Relaxed structures from a DFT study of atomic Br adsorbed on Sc/Si-terminated ScSi(010) (axes c < a < b)

They can include metastable forms and reference structures, such as a clean host or a free molecule. Learned potentials proposed many of the starting structures, and made any amorphous part.

A slab (BrSc32Si32), relaxed in rev-vdW-DF2 with the first 32 atoms held:
65
Lattice="10.8048 0 0 -0.896 10.7675 0 0 0 22.5" pbc="T T F"
Sc 0.619 0.673 6
Sc 6.022 0.673 6
Sc 3.096 3.365 6
Sc 8.499 3.365 6
Sc 0.171 6.057 6
Sc 5.574 6.057 6
Sc 2.648 8.749 6
Sc 8.051 8.749 6
Si 3.321 0.673 6.562
Si 8.723 0.673 6.562
Si 0.395 3.365 6.562
Si 5.798 3.365 6.562
Si 2.873 6.057 6.562
Si 8.275 6.057 6.562
Si -0.053 8.749 6.562
Si 5.35 8.749 6.562
Si 4.559 2.019 8.182
Si 9.961 2.019 8.182
Si 1.634 4.711 8.182
Si 7.036 4.711 8.182
Si 4.111 7.403 8.182
Si 9.514 7.403 8.182
Si 1.186 10.095 8.182
Si 6.588 10.095 8.182
Sc 1.858 2.019 8.744
Sc 7.26 2.019 8.744
Sc 4.335 4.711 8.744
Sc 9.738 4.711 8.744
Sc 1.41 7.403 8.744
Sc 6.812 7.403 8.744
Sc 3.887 10.095 8.744
Sc 9.289 10.095 8.744
Sc 4.558 2.017 10.941
Sc 9.963 2.02 10.934
Sc 1.633 4.709 10.934
Sc 7.035 4.708 10.942
Sc 4.112 7.404 10.934
Sc 9.515 7.404 10.942
Sc 1.188 10.096 10.941
Sc 6.587 10.093 10.934
Si 1.858 2.019 11.5
Si 7.262 2.021 11.493
Si 4.338 4.712 11.493
Si 9.734 4.713 11.514
Si 1.407 7.4 11.493
Si 6.816 7.399 11.514
Si 3.888 10.094 11.5
Si 9.288 10.091 11.493
Si 8.502 3.354 13.134
Si 0.183 6.054 13.134
Si 5.563 6.058 13.134
Si 8.048 8.759 13.134
Si 0.619 0.667 13.158
Si 6.022 0.677 13.158
Si 3.101 3.365 13.158
Si 2.644 8.747 13.158
Sc 3.321 0.672 13.581
Sc 8.723 0.672 13.573
Sc 0.397 3.363 13.587
Sc 5.808 3.376 13.599
Sc 2.873 6.056 13.573
Sc -0.063 8.736 13.6
Sc 5.348 8.75 13.587
Sc 8.275 6.057 13.753
Br 8.283 6.066 16.28
